interstitial H2 molecule in amorphous In-Ga-Zn oxide (In:Ga:Zn = 4:1:1) by HISS (remark: a learned potential made the glass; not checked against measurements) -> standard deviation of the lowest single-hop H2 migration barrier over void-adjacent sites in charge state 0 0.65 eV
molecular N2 at an interstitial site in a-InGaZnO4 generated with a cooling rate of 270 K/ps by HISS (remark: a learned potential made the glass; not checked against measurements; a lower hop is often missed; one hop doesn't show how mobile it is) -> standard deviation of the lowest single-hop N2 migration barrier over void-adjacent sites in charge state 0 1.05 eV
interstitial N2 molecule in amorphous In-Ga-Zn oxide (In:Ga:Zn = 1:2:1) by HISS (remark: a learned potential made the glass; not checked against measurements; a lower hop is often missed; one hop doesn't show how mobile it is) -> standard deviation of the lowest single-hop N2 migration barrier over void-adjacent sites in charge state 0 1.01 eV